Computed values

Compound; Space group; Case; Method; Length of the most stretched Al–As bond at 0% biaxial strain [Å]; Length of the most stretched Al–As bond at 0.8% biaxial strain [Å]; Length of the most stretched Al–As bond at 2% biaxial strain [Å]; Length of the most stretched Al–As bond at 4% biaxial strain [Å]; Length of the most stretched Al–As bond at 6% biaxial strain [Å]; Length of the most stretched Al–As bond at 8% biaxial strain [Å]
AlAs; F-43m; in biaxial tension in (110), equal strains in the plane, free along its normal; r²SCAN; 2.457; 2.471; 2.494; 2.534; 2.578; 2.625